InO4V (space group Pnc2) by r2SCAN => electron density of states mass 5.1 m_e, effective density of conduction states at 300 K 2.9e+20 per cm³, distance to the next conduction band 0.00 eV, hole mass 3.9 m_e, hole density of states mass 7.1 m_e, effective density of valence states at 300 K 4.7e+20 per cm³
Tl4Pa3NbO12 (space group Im-3m) by r2SCAN => distance to the next valence band 0.00 eV
Sr6PdN (space group C2/m) by r2SCAN+rVV10 => shear modulus 11.8 GPa, Young's modulus 29.6 GPa, Poisson ratio 0.26, density 3.51 g/cm³, hydrostatic bulk modulus 19.6 GPa, universal anisotropy index 0.66
RhPt12Sn3 (space group P4/mmm) by r2SCAN => magnetisation 0.15 T, spin polarisation at Fermi level -19 %
Cl6KMnSr (space group C2/c) by r2SCAN+U+rVV10 => net magnetic moment 0.44 μB/atom
Tm2Rh3Ge5 (space group C2/c) by r2SCAN (remark: metallic, and in good metals electrons carry most of the heat) => bulk over shear modulus 4.68, longitudinal sound speed 4.33 km/s, transverse sound speed 1.76 km/s, mean sound speed 2.00 km/s, Debye temperature 229 K, minimum lattice thermal conductivity 0.65 W/(m K)
LiRh3 (space group Imm2) by r2SCAN => unscreened plasma energy of free electrons 6.61 eV, least unscreened plasma energy over polarisations 4.97 eV, lowest plasmon 9.24 eV, plasmonic quality −ε1/ε2 at 633 nm 0.59, sunlight absorbed by an opaque piece 24 %, daylight through a 10 nm film 12 %
Ge5Nb4Pt5 (space group I-4) by r2SCAN + SOC => valence spin splitting 4 meV, conduction spin splitting 4 meV, conduction spin splitting coefficient α 0.11 eV Å
Zr2Ti3Nb2 (space group C2/m) by r2SCAN => mean Bader charge (Zr) 0.47 e, mean Bader charge (Ti) 0.58 e, mean Bader charge (Nb) -1.33 e
A15 Mo3Sn (space group Pm-3n) by r2SCAN => plasma frequency 5.33 eV, rms Fermi velocity 5.65 ×10⁵ m/s, resistivity times mean free path 9.95 ×10⁻¹⁶ Ω m²
Ba2GaAsP (space group Pmmn) by r2SCAN+rVV10 => width of hyperbolic range 0.95 eV, mean interband ε2 from 800 to 2500 nm 2.8
Rb2KSnBr5 (space group Cmc21) by r2SCAN+rVV10 => field gradient Vzz (K) 1.40 ×10²¹ V/m², field gradient's asymmetry (K) 0.51, quadrupole coupling size (K) 2.04 MHz, highest NQR line (K) 1.06 MHz, field gradient Vzz (Sn) 5.66 ×10²¹ V/m², field gradient's asymmetry (Sn) 0.51